Calculated properties

At the ωB97M-V/SMD//B3LYP-D4 level, the third transition state in the aqueous oxidation of the Si-Sb bond of SiH2(OH)-SbH2 (a cluster model of antimony-doped silicon) by H2O2 with F⁻ (3 further explicit waters, etchant at 1 mol/L, its parts already together, multistep oxidation; at this point: Sb-O forms, O-O breaks and 3 H transfers) shows a Si-Sb Wiberg bond order (bond to the leaving group) of 0.05, an intrinsic atomic orbital charge on the central Si of 1.35 e and an intrinsic atomic orbital charge on the leaving Sb of -0.52 e.